Relaxed structures from a DFT study of interstitial O near the interface of amorphous HfO2 on amorphous Al2O3

They can include metastable forms and reference structures, such as a clean host or a free molecule. Learned potentials proposed many of the starting structures, and made any amorphous part.

A periodic cell (Al52Hf40O159, charge +2), relaxed in r2SCAN:
251
Lattice="11 0 0 0 11 0 0 0 23.3476" pbc="T T T"
O 0.784 4.467 0.145
Al 7.834 5.724 0.074
Al 3.319 7.089 0.069
Hf 0.075 6.512 0.296
Hf 1.182 9.462 0.33
O 2.405 0.118 0.5
Hf 4.69 2.325 0.493
O 3.808 5.368 0.48
O 9.668 3.066 0.554
O 7.133 7.236 0.681
Hf 8.129 1.879 0.864
Hf 4.495 9.994 1.039
O 10.022 8.201 1.138
Hf 8.043 8.941 1.092
O 1.75 7.546 1.164
O 4.432 7.765 1.381
O 8.578 10.989 1.405
O 0.99 1.918 1.647
O 7.478 4.93 1.632
O 6.295 9.797 1.843
Hf 5.352 5.81 1.907
O 4.348 1.106 1.99
O 5.038 3.726 2.002
O 10.196 5.6 2.009
Hf 0.077 3.732 2.192
O 0.858 9.842 2.322
O 6.993 1.732 2.609
O 3.403 9.904 2.692
Hf 2.309 0.703 2.752
O 1.646 4.394 3.06
Hf 2.864 7.96 3.109
Hf 10.618 8.364 3.153
O 8.427 9.047 3.171
O 3.87 6.235 3.337
Hf 8.425 5.233 3.387
Hf 7.35 10.879 3.411
O 6.575 6.431 3.515
O 9.535 3.447 3.551
Hf 5.268 2.606 3.713
O 1.12 7.194 3.695
O 3.453 1.808 4.13
O 9.391 6.952 4.167
O 1.22 0.856 4.427
O 7.077 3.935 4.365
O 8.95 0.553 4.476
O 4.503 4.203 4.644
Hf 2.598 5.116 4.642
Hf 7.439 7.913 4.741
O 6.335 9.729 4.742
O 3.182 8.459 4.995
O 10.739 9.161 4.978
O 6.448 1.51 5.147
Hf 8.376 2.49 5.087
Hf 10.741 0.104 5.488
O 1.873 3.479 5.571
Hf 5.697 5.535 5.675
O 7.734 6.021 5.75
O 5.742 7.564 5.878
O 1.3 6.03 6.039
Hf 4.61 9.255 6.038
O 4.166 0.238 6.057
Hf 2.614 1.603 6.098
O 10.025 5.056 6.112
Hf 10.502 7.157 6.074
O 10.259 2.075 6.204
O 8.562 8.579 6.223
O 3.792 5.83 6.492
O 1.403 0.005 6.812
O 8.063 3.155 6.936
O 4.325 2.795 6.997
Hf 0.605 4.103 7.016
Hf 5.623 1.211 7.202
O 0.882 8.196 7.298
O 9.88 10.609 7.406
O 7.701 0.802 7.515
Hf 8.405 5.094 7.5
O 6.26 5.005 7.552
Hf 7.904 9.813 7.581
Hf 2.512 6.944 7.651
O 5.859 10.083 7.686
O 1.589 2.408 7.828
O 9.579 6.896 7.855
O 3.679 8.672 7.852
Hf 9.389 1.787 8.102
Hf 0.628 9.926 8.341
O 10.039 3.798 8.425
O 1.491 5.301 8.39
O 3.858 0.749 8.617
Hf 4.842 4.02 8.625
O 5.973 2.352 8.931
O 4.099 5.894 9.32
O 10.969 0.81 9.355
O 8.378 9.231 9.37
Hf 4.29 9.902 9.416
Hf 2.233 1.636 9.578
O 8.356 5.47 9.558
O 3.148 3.513 9.696
O 2.113 10.327 9.732
O 2.132 7.298 9.883
Hf 9.408 7.329 9.856
O 10.95 8.709 9.907
O 8.83 2.186 10.017
O 5.809 8.439 10.026
Hf 2.149 5.247 10.291
O 5.876 10.938 10.398
Hf 9.559 4.054 10.532
O 0.719 3.823 10.554
O 5.617 3.98 10.815
Hf 5.653 1.887 10.883
Hf 4.581 7.099 10.871
O 10.501 6.075 11.015
Hf 7.257 9.607 11.071
O 3.759 1.474 11.19
O 3.628 8.905 11.199
Hf 10.211 0.824 11.266
Hf 1.516 8.873 11.286
O 1.307 1.46 11.541
O 8.372 7.865 11.503
O 8.28 0.255 11.79
O 3.187 5.999 12.005
O 8.264 4.448 12.102
Al 6.518 4.722 12.095
O 6.148 6.47 12.065
O 0.013 10.134 12.107
O 10.166 2.646 12.156
Al 0.864 3.17 12.193
Al 2.773 1.236 12.665
O 6.535 2.088 12.713
Al 10.717 6.313 12.763
O 1.095 7.487 12.824
Al 7.486 7.332 12.976
O 6.823 9.091 13.007
O 0.615 4.801 13.069
O 2.174 10.495 13.218
Al 8.166 1.311 13.349
O 2.286 2.97 13.27
O 4.299 0.687 13.597
O 9.059 6.38 13.619
Al 2.693 6.707 13.582
O 9.809 0.663 13.796
O 6.573 4.553 13.9
Al 0.385 10.674 13.857
Al 8.369 4.524 14.001
O 3.569 8.239 13.993
Al 5.682 1.551 14.193
Al 3.624 10.077 14.238
O 8.66 2.796 14.342
O 4.365 5.847 14.502
O 7.046 0.46 14.554
Al 1.537 4.203 14.559
Al 6.865 9.692 14.675
O 0.938 1.27 14.769
O 6.758 7.326 14.759
Al 10.273 2.122 14.89
O 1.926 5.956 15.043
Al 4.903 7.51 14.982
Al 5.348 4.56 15.148
O 10.924 9.651 15.241
O 10.883 3.824 15.333
O 5.193 9.52 15.325
O 5.288 2.727 15.483
O 8.286 9.189 15.625
Al 2.306 1.542 15.83
O 2.494 3.376 15.825
O 8.47 5.193 15.818
O 3.199 10.99 15.762
Al 8.264 7.296 15.852
O 10.049 7.031 16.26
Al 9.401 10.459 16.32
O 9.846 1.264 16.393
Al 10.311 5.168 16.428
Al 0.09 8.44 16.509
O 4.239 7.318 16.653
Al 2.482 6.339 16.75
O 5.861 4.888 16.875
Al 4.398 10.334 16.961
O 1.622 7.878 17.219
Al 5.643 2.37 17.254
Al 7.616 4.761 17.326
O 0.914 5.279 17.319
O 7.358 7.177 17.44
O 5.482 0.658 17.496
O 7.392 2.905 17.488
O 8.124 0.099 17.626
Al 8.713 1.744 17.607
O 2.326 1.804 17.565
Al 2.139 3.683 17.586
O 10.33 9.647 17.632
Al 5.591 7.601 17.774
O 3.243 5.145 17.902
O 9.674 4.457 18.009
O 5.474 9.31 18.003
O 2.919 10.141 18.143
O 4.607 3.123 18.501
Al 4.94 4.942 18.467
Al 6.769 10.434 18.536
Al 2.108 8.691 18.713
Al 2.274 0.619 18.809
Al 0.172 5.051 19.047
O 1.136 3.486 19.068
O 7.621 5.244 19.062
O 5.291 6.579 19.135
O 9.383 2.13 19.243
Al 8.017 7.135 19.225
Al 10.564 10.316 19.248
O 0.631 0.738 19.378
O 7.651 9.037 19.374
O 9.72 6.946 19.541
Al 8.756 3.982 19.605
O 0.667 9.024 19.701
O 3.038 7.878 19.93
Al 0.16 2.38 20.045
O 1.099 6.244 19.963
O 6.727 0.527 20.071
O 3.217 1.526 20.056
Al 4.091 3.193 20.291
O 5.381 4.497 20.322
Al 0.02 7.571 20.498
O 9.428 10.828 20.47
Al 8.275 1.327 20.551
O 10.257 4.152 20.573
O 7.766 3.063 20.749
Al 2.7 6.228 20.743
O 2.88 10.359 20.744
O 7.203 7.188 20.898
O 2.977 4.421 21.036
Al 5.783 6.152 20.954
Al 7.167 8.921 21.061
O 3.49 0.551 21.158
Al 3.909 8.753 21.218
O 5.488 9.584 21.237
Al 5.473 0.463 21.372
O 5.104 2.308 21.474
Al 6.407 3.577 21.679
O 4.357 6.973 21.708
O 0.394 2.341 21.849
O 0.115 8.066 22.201
Al 9.454 10.69 22.243
O 8.428 1.115 22.317
O 6.543 5.198 22.35
Al 10.389 3.853 22.43
O 1.99 6.286 22.397
O 8.22 9.405 22.416
O 9.47 5.518 22.725
Al 2.526 4.499 22.851
O 3.179 8.899 22.875
O 0.039 10.935 22.922
O 5.301 0.401 23.113
Al 1.308 1.498 23.247
O 2.82 2.73 23.164
O 6.617 2.817 23.321

A periodic cell (Al52Hf40O159, charge +1, net moment 1 μB), relaxed in r2SCAN:
251
Lattice="11 0 0 0 11 0 0 0 23.3476" pbc="T T T"
Al 7.793 5.706 0.019
Al 3.277 7.105 0.131
O 0.763 4.495 0.161
Hf 0.044 6.528 0.268
Hf 1.174 9.472 0.368
O 2.414 0.126 0.524
Hf 4.694 2.277 0.47
O 9.665 3.07 0.534
O 3.756 5.405 0.562
O 7.134 7.241 0.625
Hf 8.158 1.843 0.83
Hf 4.493 9.98 1.041
O 10.046 8.222 1.147
Hf 8.057 8.932 1.091
O 1.728 7.565 1.208
O 4.425 7.783 1.404
O 8.591 10.975 1.455
O 7.463 4.945 1.609
O 0.997 1.929 1.68
O 6.309 9.81 1.806
Hf 5.348 5.792 1.909
O 4.391 1.09 2.001
O 5.051 3.714 1.974
O 10.177 5.623 2.01
Hf 0.072 3.755 2.174
O 0.849 9.863 2.35
O 7.028 1.74 2.604
O 3.4 9.907 2.705
Hf 2.325 0.712 2.774
O 1.636 4.411 3.063
Hf 2.87 7.968 3.141
Hf 10.627 8.348 3.16
O 8.431 9.027 3.169
Hf 8.425 5.245 3.361
O 3.883 6.249 3.365
Hf 7.375 10.883 3.39
O 9.54 3.465 3.546
O 6.584 6.442 3.502
Hf 5.286 2.606 3.694
O 1.13 7.193 3.736
O 3.465 1.819 4.13
O 9.4 6.952 4.18
O 7.081 3.942 4.348
O 1.242 0.851 4.449
O 8.959 0.55 4.483
O 4.513 4.204 4.626
Hf 2.603 5.114 4.642
Hf 7.447 7.918 4.744
O 6.333 9.729 4.715
O 3.184 8.472 5.022
O 10.744 9.159 4.986
O 6.456 1.524 5.147
Hf 8.387 2.497 5.075
Hf 10.752 0.105 5.499
O 1.877 3.482 5.576
Hf 5.707 5.535 5.663
O 7.739 6.024 5.743
O 5.742 7.564 5.871
Hf 4.631 9.27 6.04
O 4.172 0.247 6.059
Hf 2.622 1.611 6.114
O 10.049 5.077 6.121
O 1.329 6.035 6.056
Hf 10.536 7.169 6.081
O 10.267 2.075 6.195
O 8.556 8.599 6.225
O 3.81 5.81 6.507
O 1.408 0.013 6.83
O 8.083 3.172 6.92
O 4.328 2.803 6.984
Hf 0.623 4.123 7.03
Hf 5.636 1.227 7.194
O 0.911 8.203 7.312
O 9.892 10.615 7.414
O 7.716 0.819 7.511
O 6.276 5.01 7.54
Hf 8.419 5.109 7.493
Hf 7.916 9.829 7.589
Hf 2.549 6.951 7.668
O 5.872 10.105 7.677
O 1.589 2.422 7.837
O 9.591 6.922 7.852
O 3.699 8.688 7.857
Hf 9.408 1.796 8.1
O 10.051 3.808 8.422
O 1.484 5.335 8.411
Hf 0.636 9.93 8.364
O 3.852 0.778 8.624
Hf 4.846 4.04 8.606
O 5.978 2.369 8.913
O 4.101 5.908 9.298
O 10.974 0.82 9.368
O 8.389 9.245 9.377
Hf 4.281 9.931 9.424
O 8.366 5.489 9.543
Hf 2.213 1.653 9.601
O 3.162 3.521 9.689
O 2.116 10.348 9.742
O 2.199 7.318 9.918
Hf 9.417 7.338 9.863
O 10.977 8.693 9.918
O 8.835 2.195 10.004
O 5.797 8.461 10.014
Hf 2.164 5.247 10.303
O 5.868 10.959 10.39
Hf 9.568 4.065 10.527
O 0.751 3.811 10.551
O 5.608 3.999 10.784
Hf 5.621 1.909 10.866
Hf 4.548 7.134 10.859
O 10.515 6.067 11.01
Hf 7.245 9.616 11.069
O 3.735 1.484 11.209
O 3.637 8.953 11.223
Hf 10.186 0.849 11.289
Hf 1.521 8.897 11.334
O 8.369 7.878 11.499
O 1.288 1.464 11.566
O 8.245 0.281 11.771
O 3.207 5.98 12.007
O 6.136 6.497 12.032
O 10.161 2.698 12.128
O 8.242 4.449 12.06
Al 6.504 4.751 12.062
O 10.985 10.131 12.098
Al 0.867 3.185 12.209
Al 2.752 1.233 12.691
O 6.488 2.103 12.692
Al 10.734 6.302 12.765
O 1.11 7.477 12.821
Al 7.475 7.339 12.974
O 6.814 9.104 13
O 0.638 4.8 13.078
O 2.142 10.479 13.203
Al 8.131 1.342 13.33
O 2.27 2.953 13.308
O 4.258 0.678 13.628
O 9.061 6.356 13.573
Al 2.733 6.665 13.607
O 9.812 0.723 13.701
O 6.565 4.589 13.863
Al 0.349 10.684 13.853
Al 8.359 4.553 13.977
O 3.555 8.232 13.992
Al 5.64 1.57 14.18
Al 3.591 10.053 14.248
O 8.636 2.822 14.305
O 7.021 0.492 14.529
O 4.361 5.882 14.493
Al 1.528 4.168 14.62
O 6.746 7.314 14.743
Al 6.838 9.727 14.664
O 0.892 1.254 14.8
Al 10.237 2.142 14.889
O 1.929 5.923 15.049
Al 4.896 7.546 15.011
Al 5.362 4.611 15.132
O 10.862 9.665 15.222
O 10.857 3.838 15.332
O 5.184 9.528 15.317
O 5.231 2.789 15.413
O 8.244 9.19 15.597
O 8.432 5.214 15.796
O 3.105 10.881 15.766
Al 2.244 1.45 15.892
O 2.466 3.308 15.892
Al 8.22 7.312 15.865
O 9.993 7.096 16.204
O 9.714 1.236 16.321
Al 9.356 10.434 16.318
Al 10.271 5.213 16.413
Al 0.074 8.468 16.509
O 4.281 7.368 16.678
Al 2.331 6.338 16.782
O 5.849 4.898 16.88
Al 4.353 10.336 16.996
Al 5.536 2.403 17.179
O 1.645 7.976 17.191
Al 7.634 4.695 17.325
O 0.767 5.553 17.318
O 5.348 0.724 17.421
O 7.277 2.875 17.373
Al 8.561 1.686 17.541
O 7.358 7.175 17.467
O 8.037 0.015 17.561
O 2.441 1.673 17.599
O 10.33 9.684 17.633
Al 2.517 3.5 17.694
Al 5.608 7.627 17.804
O 9.63 4.435 17.944
O 3.213 5.224 17.877
O 5.501 9.343 18.045
O 2.933 10.155 18.218
O 4.391 3.173 18.4
Al 4.905 4.982 18.45
Al 6.866 10.311 18.629
Al 2.138 8.706 18.735
O 1.194 3.612 18.903
Al 2.49 0.691 19.022
Al 0.174 5.106 18.986
O 9.183 2.088 19.116
O 7.64 5.152 19.074
O 5.322 6.584 19.169
Al 8.036 7.014 19.236
Al 10.665 10.394 19.218
O 0.735 0.761 19.409
O 7.692 8.921 19.442
O 9.755 6.89 19.511
Al 8.854 3.871 19.576
O 0.69 9.04 19.707
O 1.127 6.28 19.968
O 3.087 7.904 19.976
O 6.823 0.467 20.073
O 4.098 0.136 20.16
O 2.656 2.018 20.244
Al 0.877 2.422 20.182
O 5.359 4.424 20.258
Al 3.964 3.184 20.358
O 9.486 10.806 20.432
Al 8.36 1.318 20.525
O 10.348 4.163 20.536
Al 0.021 7.587 20.472
Al 2.685 6.268 20.792
O 3.211 10.339 20.777
O 7.887 3.069 20.865
O 7.265 7.043 20.949
Al 5.782 6.071 20.952
O 2.988 4.507 21.128
Al 7.263 8.774 21.138
Al 5.55 0.383 21.323
Al 4.042 8.652 21.294
O 5.099 2.232 21.388
O 5.633 9.447 21.376
Al 6.409 3.493 21.63
O 4.38 6.912 21.753
O 0.46 2.387 21.932
O 0.088 8.083 22.189
Al 9.525 10.643 22.18
O 8.454 1.03 22.316
Al 10.378 3.854 22.378
O 6.46 5.103 22.37
O 1.963 6.333 22.444
O 8.34 9.335 22.428
O 9.45 5.518 22.713
Al 2.513 4.533 22.911
O 3.164 8.889 22.873
O 0.069 10.943 22.922
O 5.173 0.36 23.036
O 2.837 2.766 23.22
Al 1.337 1.521 23.289
O 6.609 2.719 23.287

A periodic cell (Al52Hf40O159, charge +1, net moment 1 μB), relaxed in r2SCAN:
251
Lattice="11 0 0 0 11 0 0 0 23.3476" pbc="T T T"
Al 3.305 7.075 0.14
O 0.783 4.471 0.169
Hf 0.063 6.502 0.281
Hf 1.219 9.446 0.32
Hf 4.704 2.241 0.501
O 9.678 3.046 0.531
O 2.461 0.092 0.593
O 3.782 5.374 0.557
O 7.162 7.239 0.587
Hf 8.151 1.842 0.829
Hf 8.081 8.915 1.09
Hf 4.516 9.945 1.088
O 1.75 7.548 1.206
O 10.05 8.18 1.153
O 4.445 7.745 1.434
O 8.59 10.972 1.443
O 7.468 4.937 1.591
O 1.03 1.905 1.671
O 6.331 9.769 1.836
Hf 5.353 5.761 1.926
O 4.417 1.067 2.048
O 5.056 3.69 1.99
O 10.19 5.583 2.005
Hf 0.092 3.717 2.174
O 0.884 9.83 2.33
O 7.034 1.731 2.611
Hf 2.333 0.68 2.789
O 3.439 9.881 2.767
O 1.647 4.395 3.068
Hf 2.873 7.945 3.159
Hf 10.64 8.361 3.157
O 8.458 9.03 3.173
Hf 8.446 5.235 3.34
O 3.889 6.225 3.385
Hf 7.385 10.87 3.389
O 9.55 3.446 3.54
O 6.604 6.434 3.493
Hf 5.283 2.579 3.708
O 1.123 7.182 3.735
O 3.453 1.813 4.143
O 9.409 6.943 4.168
O 7.094 3.943 4.343
O 1.232 0.836 4.447
O 8.959 0.546 4.489
O 4.523 4.186 4.634
Hf 2.611 5.086 4.65
Hf 7.461 7.909 4.739
O 6.348 9.725 4.725
O 10.754 9.157 4.99
Hf 8.389 2.496 5.072
O 3.18 8.414 5.058
O 6.455 1.525 5.162
Hf 10.746 0.102 5.506
O 1.863 3.466 5.579
Hf 5.723 5.526 5.656
O 7.748 6.027 5.748
O 5.742 7.552 5.857
Hf 4.633 9.259 6.038
O 4.165 0.233 6.058
Hf 2.616 1.602 6.119
O 10.061 5.077 6.118
O 1.349 6.029 6.057
Hf 10.55 7.165 6.075
O 10.268 2.072 6.198
O 8.564 8.594 6.222
O 3.829 5.753 6.551
O 1.405 0.01 6.836
O 8.091 3.174 6.916
O 4.306 2.789 6.967
Hf 0.625 4.124 7.038
Hf 5.63 1.222 7.197
O 0.918 8.199 7.315
O 9.887 10.614 7.417
O 7.709 0.821 7.524
O 6.289 5.002 7.535
Hf 8.427 5.111 7.491
Hf 7.912 9.829 7.58
Hf 2.562 6.947 7.666
O 5.87 10.101 7.671
O 1.585 2.423 7.846
O 9.602 6.921 7.849
O 3.708 8.685 7.863
Hf 9.402 1.8 8.099
O 10.05 3.814 8.422
O 1.488 5.338 8.416
Hf 0.63 9.924 8.364
O 3.851 0.783 8.628
Hf 4.814 4.059 8.559
O 5.958 2.398 8.891
O 4.092 5.916 9.297
O 10.966 0.822 9.368
O 8.377 9.246 9.369
Hf 4.279 9.938 9.427
O 8.36 5.5 9.539
Hf 2.205 1.65 9.604
O 3.165 3.516 9.701
O 2.11 10.353 9.739
O 2.199 7.324 9.924
Hf 9.407 7.346 9.859
O 10.971 8.697 9.919
O 8.83 2.206 10.003
O 5.789 8.475 10.017
Hf 2.166 5.251 10.307
O 5.87 10.981 10.376
Hf 9.56 4.079 10.524
O 0.741 3.829 10.552
Hf 5.595 1.938 10.844
O 5.601 4.019 10.78
Hf 4.538 7.145 10.857
O 10.5 6.081 11.012
Hf 7.237 9.632 11.063
O 3.727 1.462 11.227
O 3.631 8.965 11.225
Hf 10.174 0.863 11.284
Hf 1.515 8.909 11.334
O 8.362 7.895 11.499
O 1.273 1.477 11.565
O 8.236 0.292 11.768
O 3.199 5.995 12.013
O 6.127 6.517 12.028
O 10.148 2.709 12.129
O 8.237 4.466 12.056
Al 6.5 4.772 12.05
O 10.971 10.143 12.092
Al 0.85 3.203 12.207
Al 2.724 1.251 12.696
O 6.459 2.104 12.678
Al 10.72 6.324 12.763
O 1.099 7.494 12.821
Al 7.463 7.359 12.972
O 6.799 9.122 12.996
O 0.617 4.819 13.08
O 2.128 10.481 13.197
Al 8.113 1.356 13.322
O 2.26 2.984 13.288
O 9.048 6.379 13.576
Al 2.723 6.688 13.609
O 4.183 0.735 13.719
O 9.789 0.728 13.705
Al 0.33 10.691 13.841
O 6.561 4.62 13.852
Al 8.352 4.572 13.969
O 3.538 8.253 14.001
Al 5.62 1.597 14.177
O 8.625 2.839 14.297
Al 3.553 10.061 14.275
O 7 0.512 14.523
O 4.348 5.915 14.496
Al 1.522 4.196 14.608
O 6.735 7.334 14.746
Al 6.825 9.748 14.659
O 0.888 1.273 14.753
Al 10.225 2.154 14.882
Al 4.887 7.574 15.013
Al 5.357 4.647 15.118
O 1.911 5.957 15.051
O 10.855 9.682 15.224
O 10.859 3.845 15.338
O 5.171 9.554 15.314
O 5.23 2.839 15.385
O 8.235 9.204 15.585
Al 2.261 1.464 15.819
O 2.496 3.34 15.847
O 8.434 5.23 15.794
O 3.032 10.817 15.821
Al 8.22 7.325 15.858
O 9.992 7.116 16.206
O 9.691 1.243 16.312
Al 9.345 10.444 16.305
Al 10.268 5.222 16.416
Al 0.071 8.489 16.516
O 4.283 7.411 16.685
Al 2.314 6.376 16.783
O 5.847 4.93 16.87
Al 4.365 10.343 17.001
Al 5.516 2.441 17.14
O 1.657 8.033 17.211
O 5.281 0.775 17.342
O 7.258 2.89 17.344
Al 7.63 4.703 17.319
O 0.757 5.586 17.323
O 2.33 1.707 17.517
Al 8.524 1.685 17.524
O 7.37 7.185 17.473
O 8.008 0.012 17.561
O 10.309 9.7 17.632
Al 2.496 3.532 17.655
Al 5.621 7.637 17.805
O 9.632 4.427 17.943
O 3.202 5.257 17.855
O 5.528 9.362 18.045
O 4.361 3.196 18.35
Al 4.886 4.998 18.428
O 3.021 10.207 18.384
Al 6.904 10.271 18.672
Al 2.143 8.741 18.77
Al 2.368 0.739 18.913
O 1.21 3.644 18.907
Al 0.162 5.126 18.991
O 9.115 2.065 19.109
O 7.645 5.148 19.071
O 5.318 6.587 19.164
Al 8.061 6.994 19.237
Al 10.614 10.405 19.223
O 0.663 0.799 19.387
O 9.785 6.855 19.514
O 7.747 8.901 19.458
Al 8.844 3.844 19.574
O 0.666 9.063 19.702
O 1.14 6.277 19.98
O 3.062 7.931 20.012
O 6.718 0.441 20.082
O 2.711 1.967 20.121
Al 0.904 2.455 20.186
O 5.349 4.404 20.236
Al 3.966 3.165 20.313
O 9.443 10.81 20.441
Al 8.283 1.304 20.527
O 10.348 4.11 20.536
Al 0.042 7.587 20.478
O 7.845 3.056 20.849
Al 2.702 6.258 20.801
Al 5.795 6.054 20.935
O 7.284 7.024 20.943
O 3.603 10.545 20.995
O 2.979 4.469 21.115
Al 7.301 8.754 21.155
Al 5.398 0.331 21.34
Al 4.059 8.655 21.291
O 5.667 9.415 21.346
O 5.055 2.182 21.369
O 2.398 10.856 21.494
Al 6.373 3.465 21.624
O 4.387 6.888 21.731
O 0.518 2.382 21.933
O 0.13 8.073 22.195
Al 9.533 10.671 22.197
O 8.449 1.043 22.316
O 6.466 5.083 22.346
Al 10.401 3.829 22.385
O 8.377 9.331 22.435
O 1.986 6.305 22.454
O 9.471 5.499 22.707
Al 2.531 4.503 22.908
O 3.23 8.852 22.904
O 0.08 10.944 22.953
O 5.226 0.329 23.091
O 2.864 2.736 23.221
Al 1.387 1.481 23.273
O 6.591 2.711 23.281
Al 7.8 5.692 23.341
